Calculated properties

We ran optB88-vdW//rev-vdW-DF2 on the reaction Si2H6* → 2 SiH3* on Co/Si-terminated CoSi(100) precovered with 1.9 (EtCp) per nm² (surface cell area 1.56 nm²) (remark: the same calculation in rev-vdW-DF2 missed its lab check on clean surfaces' barriers; the barrier may be too high, as the path starts above the reactants' lowest state; a lower path, on which other bonds change too, may exist) and found that its reverse reaction barrier with respect to separately adsorbed products is 1.49 eV and its transition-state energy referenced to the vapor-phase reactant is -0.98 eV.
When the W monomer on Al(111) with a quarter of the first-layer atoms replaced by Pt is calculated with PBEsol (remark: the same calculation in r2SCAN+rVV10 missed its lab check on metal adatoms; a lower site may have been missed; the adatom is metastable, as it's lower once it enters or rearranges the surface; the added element's arrangement is assumed), the ΔE_ads from the free atom (negative = exothermic) is -4.285 eV.
When a pair made of a Mn substitutional on Ga and a Zn substitutional on Ga (Mn_Ga–Zn_Ga) in wurtzite gallium nitride (charge 0, spin 3/2, about Cs symmetry, nucleus: Ga with 4 N at 1.94 to 1.95 Å, 3.22 Å from the atom with the most spin, mean of 2 alike) is calculated with HSE06 (remark: the isotropic part lacks core polarization), the ⁶⁹Ga A-tensor eigenvalue of least magnitude is 16.5 MHz, the intermediate-magnitude principal value of the ⁶⁹Ga hyperfine tensor is 17.6 MHz and the largest-magnitude principal value of the ⁶⁹Ga hyperfine tensor is 21.8 MHz.
When the band of the twist of CH2 bonded to C and three Ru (mixed with the rock of CH3 bonded to C; one mode per cell) at the reacting site before the step Et* → CH2=CH2* + H* (earlier: Et is adsorbed alone) on clean Ru(0001) surface (cell area 1.0 nm²) is calculated with r²SCAN+rVV10 (remark: not checked against measurements), the IR intensity per cell with the field normal to the surface is 0.0 km/mol.
We ran RPBE on r²SCAN+rVV10 geometries on an MFM capacitor at V = 0 (film: Pca21 Hf0.5Zr0.5O2 (001), both electrodes: TiN (111) with Ti termination) (t = 8 cation planes, cation-ordered alloy, rock-salt TiN strained to lattice-match the film, sharp single-domain model, P measured from the cubic fluorite phase, Pt substituted for the electrode metal in its first plane at the top interface, P directed away from the top interface) (remark: not checked against measurements; an electrode reconstructed; the film became distorted at an interface; the reference film became distorted at an interface) and found that its ΔΦ_Bn at the top interface vs. the unmodified interface is 1.54 eV.
When a surface F atom (bonded to 2 Hf; 0.4 Å below the adsorbate-free surface's top heavy atom; one of 2 alike) beside adsorbed atomic O on fluorinated monoclinic HfO2(-111), with 18.3 F per nm² (coverage 0.76 per nm²) is calculated with r²SCAN on r²SCAN+rVV10 geometries (remark: the surface is metastable, as it has a lower form; a bond of the surface opens), the Bader charge on F in the ground state is -0.71 e, the final-state partial charge on F from Bader analysis, including the charge of the core hole is 0.01 e and the spread of initial-state F 1s binding-energy shifts over like sites (maximum minus minimum) is 0.48 eV.
We ran HISS on a C dangling bond (backed by three Si) with added O near the interface of SiO2 on the polar faces of 4H-SiC (0.9 Å into the 4H-SiC from interface 2, the C face, (000-1), of 4H-SiC against SiO2) (remark: one site in one model; a lower structure may be missing; the passivant also bonds to other atoms; the same calculation in HSE06 missed its lab check) and found that its E(0/-1) − E_V in terms of the 4H-SiC valence band edge is 2.18 eV.
When TS1 (Zn(OH)(H2O)2-TeH + H3PO4, Zn–Te cleavage, ZnTe cluster model, aq.) (3 further explicit waters, etchant at 1 mol/L, a path on which the metal first binds the new group; at this point: Zn-O forms) is calculated with B3LYP-D4/C-PCM, the Zn(central)–Te(leaving) bond length is 2.576 Å, the imaginary frequency (absolute value) is 87 cm-1, the interatomic distance r(Zn-O) for the developing bond is 2.565 Å and the ∠(incoming group···central atom–leaving group) is 96 deg.
When Ru on Ti's site in tetragonal SrTiO3 [I4/mcm] (charge 0, spin 1, about C1 symmetry, nucleus: Ti with 6 O at 1.87 to 2.04 Å, 3.92 Å from the atom with the most spin) is calculated with HSE06 (remark: some of the distortion may be the host's own), the atomic spin population (Voronoi partitioning) is 0.006 electrons, the PAW-sphere p spin population of the atom is -0.001 electrons and the d-orbital spin population in the atom's PAW sphere is 0.005 electrons.
We ran ωB97M-V/SMD//B3LYP-D4 on the third transition state in the aqueous oxidation of the Si-Ge bond of SiH(OH)2-GeH3 (a cluster model of SiGe) by H2O2 with HCl (3 further explicit waters, etchant at 1 mol/L, its parts already together, multistep oxidation; at this point: Ge-O forms, Si-Ge breaks, O-O breaks and H transfer) and found that its Wiberg bond index (WBI) for the Si-Ge bond to the departing group is 0.68, its intrinsic atomic orbital (IAO) charge on the Si center is 1.36 e and its IAO charge on the leaving Ge is 0.12 e.
When a shorted capacitor with a tetragonal BaTiO3 (001) ferroelectric layer (P4mm) on SrRuO3(001) with SrO termination and under Al(001) (17 cation layers ending in TiO2, cubic perovskite SrRuO3 and fcc Al coherently strained to the film, ideal abrupt interfaces, single-domain, P ↓ spontaneously reversed from P ↑) is calculated with RPBE on r²SCAN+rVV10 geometries (remark: not checked against measurements; an electrode reconstructed; carriers spilled into the film in r2SCAN+rVV10, so barriers and fields reflect a pinned band edge, not the interface), the E_z in the film (+z along the out-of-plane polarization) is 1.1 MV/cm.
When a pair of parallel-oriented MoSi2N4 septuple layers stacked AbBcBbA BcCaCcB from bottom to top (anion sites in capitals, lowest plane first, at a biaxial strain of +2%) is calculated with optB86b-vdW (remark: not checked against measurements), the VBM energy with the top-side vacuum level set to zero is -5.189 eV and the CB edge position vs. top vacuum level is -4.041 eV.
When CoSi2 ALD (thermal, substrate: Si-terminated CoSi2(111), pulse 1: Co(N,N'-dimethylacetamidinate)2, pulse 2: Si2Cl6, pulse 3: H2) (doses: 10 Pa for 2 s then 100 Pa for 10 s then 100 Pa for 10 s, with 5 s purges, Me-amd: N,N'-dimethylacetamidinate) is calculated with a mean-field microkinetic model on r²SCAN+rVV10//rev-vdW-DF2 (worse than guessing on published processes) (remark: this model missed its lab check; growth from the precursor alone may be false; the precursor already loosens a ligand as it lands; the model has no sink for the precursor's carbon, so any that stays limits growth; the precursor may be bound too weakly, as this method favours another spin; unlimited, CVD-like growth from an endless supply of gas, off the film's composition, with solid C favoured), the net areal density of Si atoms added per cycle at 300 °C is 0.10 atoms/nm².
We ran ωB97M-V/SMD//B3LYP-D4 on the cleavage by aqueous HF of the Si–N bond of SiF2-NH in cyclic SiF2NH(SiH2NH)3, a cluster model for silicon nitride (extra explicit waters: 3, etchant: 1 M, mechanism: associative) (remark: this method missed its lab check) and found that its Int3 adduct free energy vs. free reactants (25 °C) is 8.4 kJ mol⁻¹, its free energy ΔG of the fourth reaction intermediate referenced to infinitely separated reactants (adduct, 25 °C) is 6.5 kJ mol⁻¹, its Gibbs energy ΔG of the 3-fold H-transfer transition state TS4 referenced to the separate reactants at 25 °C is 25.5 kJ mol⁻¹, its relative Gibbs energy of intermediate 5 (adduct, 25 °C, separated reactants = 0) is -54.2 kJ mol⁻¹, its Gibbs energy change from the separated reactants to the fifth transition state (Si–N bond rupture) at 25 °C is -19.0 kJ mol⁻¹ and its relative Gibbs energy of the post-reaction complex (25 °C, separated reactants as zero) is -50.7 kJ mol⁻¹.
When an O atom (bonded to 2 Ga and 1 Zn; 3.03 Å from the defect) at an O vacancy (charge +2; the missing O was bonded to 2 Ga and 1 Zn; nearest metals Zn at 1.8 Å, Ga at 2.1 Å, Ga at 2.6 Å, Zn at 3.0 Å and Ga at 3.3 Å) in amorphous Ga-Zn oxide (Ga:Zn = 2:1) is calculated with r2SCAN (remark: such values missed their lab check; a learned potential made the glass), the ¹⁷O quadrupole coupling C_Q (eQV_zz/h) is 5.97 MHz and the EFG asymmetry parameter η is 0.15.
We ran LAK on r²SCAN geometries on an H atom (of a hydroxyl; nearest O at 1.002 and 1.54 Å; its O has Ga at 1.90 Å (which has 5 O), Zn at 1.95 Å (4 O), In at 2.65 Å (6 O)) at interstitial H (charge -1; as a hydroxyl; nearest metals Ga at 2.4 Å, Ga at 2.5 Å, Zn at 2.5 Å, In at 2.7 Å and In at 2.7 Å) in amorphous mixed oxide of indium, gallium and zinc in the atomic proportions 3:2:1 (remark: such values missed their lab check, which had only other elements; a learned potential made the glass; it may ionize in a larger cell; metals trap two of the electrons, and in HSE06 such forms are almost never as stable as charge +1) and found that its ²H quadrupolar coupling constant (C_Q) is 0.174 MHz and its EFG asymmetry parameter η is 0.13.
When a Zn substitutional on Ga (Zn_Ga) in ordered Ga0.25Al0.75P [P-43m, No. 215] (alloy with ordered site occupancies) is calculated with r²SCAN with HSE06 band edges (remark: a further charge may be stable; this method missed its lab check), the maximum stable charge state is 0.00 e and the lowest stable defect charge state is -1 e.
When Cl on C's site next to Si on C's site in 4H-SiC [P63mc] (4H polytype, charge +2, spin 1/2, on the hexagonal site of C and the quasi-cubic site of C, about Cs symmetry, nucleus: Si with 3 C at 1.84 Å, 1 Cl at 2.54 Å and 3 Si at 2.62 to 2.64 Å, with the most spin) is calculated with PBEsol on HSE06 geometries (remark: the isotropic part lacks core polarization), the ²⁹Si isotropic hyperfine coupling constant is -113 MHz and the ²⁹Si anisotropic HFCC A_aniso (A∥ = A_iso + 2A_aniso) is -38.9 MHz.
We ran LAK on r²SCAN geometries on an O atom (bonded to 4 In; 3.75 Å from the defect) at an O vacancy (charge 0; the missing O was bonded to 3 In; nearest metals In at 1.8 Å, In at 2.0 Å, In at 2.6 Å, In at 3.5 Å and In at 3.8 Å) in a-In2O3 (remark: such values missed their lab check; a learned potential made the glass; the structure isn't a minimum in HSE06) and found that its ¹⁷O quadrupole coupling C_Q (eQV_zz/h) is 3.42 MHz.
When NH3* + O* → NH2* + OH* on RuAl(110) (Al/Ru termination) is calculated with harmonic transition-state theory on RPBE//rev-vdW-DF2 (remark: the barrier may be too low, as DFT didn't follow the whole path), the log10 of the forward rate constant in s⁻¹ at 200 °C, per site at unit coverages is 0.8, the log10 of the forward rate constant in s⁻¹ at 300 °C, per site at unit coverages is 2.8, the log10 of the forward rate constant in s⁻¹ at 400 °C, per site at unit coverages is 4.1 and the log10 of the reverse rate coefficient in s⁻¹ per surface site at 300 °C, for unit coverages of the reacting species is 7.2.
We ran r²SCAN molecular dynamics on one impact of a neutral 50 eV Ar atom on clean Cu(111) surface (75° off-normal incidence, aimed along a line 1.76 Å from one top-layer Cu atom and 1.16 Å from another, substrate temperature 0 K, depths relative to the highest substrate atom, negative above it) (remark: one trajectory, not a mean) and found that its kinetic energy carried by the projectile 0.8 fs into the trajectory is 50.03 eV, its kinetic energy carried by the projectile 5 fs into the trajectory is 50.00 eV, its kinetic energy carried by the projectile 9.2 fs into the trajectory is 49.97 eV, its kinetic energy carried by the projectile 13.4 fs into the trajectory is 49.93 eV, its kinetic energy carried by the projectile 17.6 fs into the trajectory is 49.88 eV and its kinetic energy carried by the projectile 21.8 fs into the trajectory is 49.81 eV.
We ran rev-vdW-DF2 on the reaction H2* + Cl* → HCl* + H* on Ni-terminated δ-Ni2Si(100) (axes b < a < c) precovered with 5.7 Cl per nm² (surface cell area 1.05 nm²) (remark: this method missed its lab check on clean surfaces' barriers; the clean surface's value is doubtful) and found that its transition-state energy relative to that on the clean surface, both referenced to the gas phase is 0.31 eV.
We ran HSE06 on Pd on Si's site in β-Si3N4 [P63/m] (charge -2, spin 1, about Cs symmetry, nucleus: Pd with 4 N at 2.03 to 2.06 Å, part of the defect and with the most spin) and found that its atomic spin population (Voronoi partitioning) is 1.260 electrons, its s-projected spin magnetization within the atom's PAW sphere is 0.003 electrons, its PAW-sphere p spin population of the atom is 0.032 electrons, its d-orbital spin population in the atom's PAW sphere is 1.116 electrons and its f component of the site's PAW-sphere spin magnetisation is 0.001 electrons.
We ran r²SCAN on HSE06 geometries on Li on Ga's site next to Si on Ga's site in β-Ga2O3 [C2/m] (charge 0, spin 1/2, on the Ga site with 4 O at a mean 1.84 Å and the Ga site with 4 O at a mean 1.84 Å, about C1 symmetry, nucleus: Ga with 4 O at 1.83 to 1.87 Å, 3.34 Å from the atom with the most spin) and found that its C_Q(⁶⁹Ga) is 16.0 MHz and its atomic spin population (Voronoi partitioning) is -0.002 electrons.